r2SCAN on HSE06 geometries run on wurtzite GaN (space group P63mc), P on N's site next to interstitial H, charge 0, spin 1/2, about Cs symmetry, nucleus: Ga with 3 N at 1.93 to 1.94 Å and 1 P at 2.27 Å, 3.95 Å from the atom with the most spin (remark: this charge is never the stable one; the isotropic part lacks core polarization; in a test radical the isotropic part was over 25% off the all-electron value) finished: ⁶⁹Ga isotropic hyperfine coupling = 689 MHz, dipolar hyperfine coupling T(⁶⁹Ga) (A∥ = A_iso + 2T) = 47.4 MHz